Formula, Symmetry, Case, Method, Work function [eV]
Sc2HfPd3Ge3 (010) surface, "Amm2, #38", slab thickness = 11.6 Å, r2SCAN meta-GGA, 3.53
Ni2Sn, P63/mmc, "(11-20) surface, 8.5 Å film", DFT-LDA, 4.90